Calculated properties

We ran DFT (PBE) on AlB3O6 (space group C2221) and found that its average volume per atom is 13.7 Å³/atom.
We ran DFT (PBE) on Sc2WB6 (space group P6/mmm) and found that its average volume per atom is 9.3 Å³/atom.
We ran DFT (r2SCAN) on LaNiSb (space group P63/mmc) and found that its average volume per atom is 23.8 Å³/atom.
We ran DFT (r2SCAN) on Zr<sub>2</sub>GdB<sub>6</sub> (space group P6<sub>3</sub>/mmc) and found that its average volume per atom is 11.0 Å³/atom.